Compound	Symmetry	System	Method	Remark	Result
orthorhombic ordered Sr3Sn0.5Ge0.5O	Imm2	-	HSE	-	volume 27 Å³ per atom
orthorhombic TiV2Si6	C222	substitutional iron impurity at the vanadium site (Fe_V), 1 in every 8 substituted	GGA-PBEsol	-	substitution energy 1.0 eV
layered perovskite K2ZnF4	-	(001) face, 13.0 Å thick layer	HSE	-	ionization potential 7.0 eV
triclinic Zr2Sn3S5Se5	P1	-	HSE06+D3(BJ)	-	calculated widest gap near the Fermi level 0.676 eV; calculated gap between filled and empty levels 0.676 eV
monoclinic W2MoS4Te2	Cm	free-standing 2D crystal, 1-layer-thick film	rev-vdW-DF2	doubtful	ionization potential 5.0 eV
orthorhombic Li2CdSiO4	Pmn21	substitutional antimony impurity at the silicon site (Sb_Si), 1 in every 4 substituted	r²SCAN	-	calculated widest gap near the Fermi level 2.565 eV; calculated gap between filled and empty levels 0.000 eV
PtNi3	R-3m	(10-10) surface, 5.3 Å film	HISS	-	calculated band gap 0.0 eV
Ti2CoIn	C2/m	(100) surface, 12.3 Å film	HSE	-	calculated band gap 0.0 eV
hexagonal MnSe	P63/mmc	(11-20) face, 5.6 Å thick layer	r²SCAN	not the ground state	net moment 2.3 μB per atom
monoclinic PdAu2Zn6	C2/m	(100) face, 8.3 Å thick layer	HSE	doubtful	density of states within about 0.2 eV of the Fermi level 0.297 states/eV per atom
trigonal TlCdCrCl6	P312	(11-20) face, 13.0 Å thick layer	HSE12	doubtful: it includes the strain energy of another functional's geometry	surface energy 0.2 J/m²
orthorhombic LaGaO3	Pnma	substitutional phosphorus impurity at the oxygen site (P_O) (site 2 of 2), 1 in every 24 substituted	GGA-PBEsol	-	net spin moment of the cell 1 μB; largest spin moment on one atom 0.329 μB